Simulation summary

Task: estimate the optB88-vdW result for Al1 As5 Ga4 (Imm2).
Answer: E_form -0.39 eV atom⁻¹

Q: What does PBEsol give for a (111)-oriented film of H2 Ti1 (thickness ≈ 10 Å, F substituted for the outermost H)?
A: The electron work function is 4.10 eV.

Q: What does LDA give for GaBNP (P-6m2)?
A: The calculated E_gap is 0.19 eV.

Task: estimate the LDA result for As incorporated on the Se sublattice in Pb1 Se1 (Cmcm) (substituted fraction x = 1/12) (remark: doubtful: it includes the strain energy of another functional's geometry).
Answer: substitution energy 1.78 eV